formula; method; remark; eWF [eV]
a-HfO2–crystalline HfTiC2 interface; r²SCAN; "a learned potential made the glass; this method failed its lab check"; 4.673
crystalline HfTiN2 on amorphous HfO2 with 2 O/nm² between them; r²SCAN; "a learned potential made the glass; this method failed its lab check"; 4.048
a-ZrO2–crystalline AlTi interface, interfacial oxygen 2 nm⁻²; r²SCAN; "a learned potential made the glass; this method failed its lab check"; 3.703
Ag3Zr on amorphous HfO2; r²SCAN; "a learned potential made the glass; this method failed a lab check: effective work function on HfO₂"; 3.726
largely disordered Tl3Hf on amorphous HfSiO4 with 7 O/nm² between them; r²SCAN; "a learned potential made the glass; this method failed its lab check"; 4.577
a-HfO2–crystalline TiC interface; r²SCAN; "a learned potential made the glass; this method failed its lab check"; 4.832
crystalline Ru3Pb on amorphous ZrO2; r²SCAN; "a learned potential made the glass; this method failed its lab check"; 4.340
a-ZrO2–crystalline NbPd interface, interfacial oxygen 4.5 nm⁻²; r²SCAN; "a learned potential made the glass; this method failed its lab check"; 4.106